Crystal, Space group, Method, Formation energy [eV per atom], measured
alpha-AgF2, Pbca, r2SCAN, -1.34, formation enthalpy = -360 kJ/mol (298 K)